Computed values

WMo3SSe7 (Cm)
functional: HSE06@PBE
theoretical band gap: 1.36 eV

titanium tantalum silicide (TiTaSi4) (No. 12), (110) surface plane, film thickness 3.4 Å
functional: PBE
theoretical band gap: 0.00 eV